Sc3Pd12Zn (space group P4/mmm, tetragonal) was studied in r2SCAN, where its ε2^inter(3 eV) equals 13 and its ε2^inter(5 eV) equals 7.0.
Within r2SCAN, CaAg2SnSe4 (space group Imma, orthorhombic) is found to have an unscreened Drude plasma frequency ħω_p of 2.25 eV, a minimum unscreened ħω_p over polarizations of 1.93 eV, a ħω of the lowest plasmon of 15.21 eV, a percentage of solar radiation absorbed by an opaque slab of 68 %, a visible light transmission (VLT) through a 10 nm film of 45 % and a width of the hyperbolic frequency range of 0.00 eV.
Within r2SCAN+U, BaLa3Cr3TiO12 (space group P2/c, monoclinic) is found to have an EFG tensor eigenvalue Vzz for Ba of -2.45 ×10²¹ V/m², an EFG asymmetry parameter η at the Ba site of 0.76, an absolute value of eQV_zz/h at the barium nucleus of 14.0 MHz, a max. NQR freq. (Ba) of 7.62 MHz, an EFG tensor eigenvalue Vzz for Ti of -3.24 ×10²¹ V/m² and an EFG asymmetry parameter η at the Ti site of 0.35.
Within r2SCAN, V2W3Cr2 (space group R-3m, rhombohedral) is found to have a mean interband ε″ (800–2500 nm) of 44.
Mg6GaO8 (space group Fm-3m, cubic) was studied in r2SCAN, where its intraband plasma frequency equals 1.05 eV, its root-mean-square Fermi velocity equals 1.18 ×10⁵ m/s, its product of resistivity and mean free path equals 62.5 ×10⁻¹⁶ Ω m² and its transport spin polarization equals -100 %.
Ra2Sc2O5 (space group Pbam, orthorhombic) was studied in r2SCAN, where its Bader volume averaged over Ra sites equals 26.4 Å³, its Bader volume averaged over Sc sites equals 9.5 Å³ and its Bader volume averaged over O sites equals 15.2 Å³.
Within r2SCAN, Ca2LaAg3 (space group Cmmm) is found to have an ε2^inter(3 eV) of 5.6 and an ε2^inter(5 eV) of 4.4.
Within r2SCAN, Ir3Ge7 (space group Im-3m, cubic) is found to have a Bader volume averaged over Ir sites of 19.5 Å³ and a Bader volume averaged over Ge sites of 15.2 Å³.
Within r2SCAN, Cu3TaS4 (space group Pmn21, orthorhombic) is found to have an EFG tensor eigenvalue Vzz for Ta of 1.85 ×10²¹ V/m², an EFG asymmetry parameter η at the Ta site of 0.02, an absolute value of eQV_zz/h at the tantalum nucleus of 142 MHz and a max. NQR freq. (Ta) of 30.4 MHz.
C8H7N3O (space group P21/c) was studied in HSE06, where its computed minimum direct energy gap equals 4.30 eV and its computed band gap in the presence of spin-orbit coupling equals 4.24 eV.
Within r2SCAN+rVV10, Ca3AsCl3 (space group Pm-3m, cubic) is found to have a Bader volume averaged over Ca sites of 13.8 Å³, a Bader volume averaged over As sites of 40.8 Å³ and a Bader volume averaged over Cl sites of 34.3 Å³.
NbSeI3 (space group C2/c, monoclinic) was studied in r2SCAN+rVV10 shifted to the HSE06 gap, where its computed offset of the absorption onset above the band gap equals 0.13 eV, its photon energy at which the direct absorption coefficient reaches 10 μm⁻¹ equals 2.15 eV, its coefficient of direct absorption for 589 nm light equals 6.3 per μm and its photovoltaic efficiency limit of a 0.5 μm film from direct optical transitions equals 27.1 %.
BaMgZn2Br8 (space group P-3, trigonal) was studied in r2SCAN+rVV10, where its DOS effective mass md* of the conduction band equals 0.31 m0, its conduction band effective density of states Nc at 300 K equals 4.3e+18 cm^-3, its energy of the next conduction band above the lowest one equals 0.87 eV, its mh* equals 2.2 m0, its m*_DOS,h equals 5.4 m0 and its Nv at 300 K equals 3.2e+20 cm^-3.
Within r2SCAN shifted to the HSE06 gap, BiPaO4 (space group I41/amd) is found to have a refractive index n (λ → ∞) of 2.41, an ε∞ of 5.79, a n at 589 nm of 2.50, a birefringence in the long-wavelength limit of 0.032, a 589 nm birefringence of 0.037 and an Abbe number (νd) of 20.
Within r2SCAN+U, Tl2Cu3RhF12 (space group C2/m) is found to have a total magnetic moment per atom of 0.00 μB per atom.
Within r2SCAN, Ba2CuGa3Al4 (space group P-4m2, tetragonal) is found to have a CIELAB lightness of 80, a CIELAB red-green coordinate a* of 0.00, a colour coordinate b* of -1 and a C*ab of 1.
YTiC2 (space group P63/mmc, hexagonal) was studied in r2SCAN, where its volume-specific absorption cross-section σ_abs/V of a small sphere in H₂O (400–700 nm) equals 14 μm²/μm³ and its volume-specific absorption cross-section σ_abs/V of a small sphere in H₂O (700–1350 nm) equals 9.5 μm²/μm³.
Within r2SCAN, Ti3InGa2 (space group P4/mmm, tetragonal) is found to have a reflectivity at 450 nm of 46 %, a reflectivity at 550 nm of 48 %, a reflectivity at 633 nm of 49 % and a reflectivity at 650 nm of 49 %.
Ca2YTcO6 (space group P21/c) was studied in r2SCAN, where its cell volume per atom equals 12.8 A^3/atom.
SmCu2Si2 (space group I4/mmm, tetragonal) was studied in r2SCAN, where its worst-axis ρ0λ equals 16.5 ×10⁻¹⁶ Ω m².
Ca3Pd9GeB2 (space group P-3m1, trigonal) was studied in r2SCAN, where its worst-axis ρ0λ equals 25.4 ×10⁻¹⁶ Ω m².
BaCuF5 (space group C2/m, monoclinic) was studied in r2SCAN, where its largest local spin moment inside an integration sphere equals 1.15 μ_B.
Mn2AsTe2 (space group R-3m) was studied in r2SCAN+rVV10, where its Fermi-level density of states equals 0.39 per eV per atom.
YbCu4Ag (space group F-43m, cubic) was studied in r2SCAN, where its EFG tensor eigenvalue Vzz for Yb equals 0.00 ×10²¹ V/m², its EFG tensor eigenvalue Vzz for Cu equals -4.30 ×10²¹ V/m², its EFG asymmetry parameter η at the Cu site equals 0.00, its absolute value of eQV_zz/h at the copper nucleus equals 22.9 MHz, its max. NQR freq. (Cu) equals 11.4 MHz and its EFG tensor eigenvalue Vzz for Ag equals 0.00 ×10²¹ V/m².